1. the first transition state in the aqueous cleavage of the Si-C bond of Si(OH)3-CH3 (a cluster model of a low-k organosilicate) by OH⁻, 2 further explicit waters, etchant at 1 mol/L, associative path; at this point: Si-O forms: ωB97M-V/SMD//B3LYP-D4 WBI of the Si–C bond to the leaving group 0.77, IAO charge on the central Si atom 1.79 e, IAO partial charge of the leaving carbon atom -0.93 e, Wiberg index for the partially formed Si-O bond 0.23
2. first transition state in the aqueous cleavage of the Si-C bond of Si(OH)2F-CH3 (a cluster model of a low-k organosilicate) by OH⁻ with N(CH3)4⁺, 3 further explicit waters, etchant at 1 mol/L, its parts already together, associative path; at this point: Si-O forms: ωB97M-V/SMD//B3LYP-D4 WBI of the Si–C bond to the leaving group 0.79, IAO charge on the central Si atom 1.85 e, IAO partial charge of the leaving carbon atom -0.94 e, Wiberg index for the partially formed Si-O bond 0.18
3. second transition state in the aqueous cleavage of the Si-C bond of Si(OSiH3)2(OH)-CH3 (a cluster model of a low-k organosilicate) by two HF, 3 further explicit waters, etchant at 1 mol/L, its parts already together, associative path; at this point: Si-C breaks and 2 H transfers: ωB97M-V/SMD//B3LYP-D4 WBI of the Si–C bond to the leaving group 0.44, IAO charge on the central Si atom 1.87 e, IAO partial charge of the leaving carbon atom -0.86 e
4. the second transition state in the aqueous cleavage of the Si-C bond of Si(OH)2F-CH3 (a cluster model of a low-k organosilicate) by water (helped by ethylenediamine), 3 further explicit waters, etchant at 1 mol/L, associative path; at this point: Si-C breaks and 2 H transfers: ωB97M-V/SMD//B3LYP-D4 WBI of the Si–C bond to the leaving group 0.20, IAO charge on the central Si atom 1.92 e, IAO partial charge of the leaving carbon atom -1.00 e